Al10Ge2O19 [Cmc21], phosphorus dopant on an oxygen site (site 15 of 15), 1 of 38 replaced by r2SCAN meta-GGA (remark: doubtful: two programs disagree under PBEsol) => calculated gap between the highest occupied and lowest unoccupied levels 1.015 eV
Al2O3 (alumina) [P21/c], phosphorus dopant on an oxygen site (site 1 of 3), 4.17% P doping by HISS => calculated gap between the highest occupied and lowest unoccupied levels 2.042 eV, cell spin magnetic moment 1 Bohr magnetons, largest local magnetic moment (spin contribution) 0.438 Bohr magnetons